α-quartz SiO2 (space group P3221), Ge on Si's site next to P on Si's site, charge 0, spin 1/2, about C1 symmetry, nucleus: O with 1 P at 1.49 Å and 1 Ge at 2.12 Å, 2.12 Å from the atom with the most spin / PBEsol on HSE06 geometries (remark: this charge is never the stable one) / ¹⁷O Fermi contact term -168 MHz / A_dip(¹⁷O) (A∥ = A_iso + 2A_dip) -20.6 MHz / electric quadrupole interaction constant eQV_zz/h of O-17 -4.76 MHz / Voronoi spin population of the atom 0.152 electrons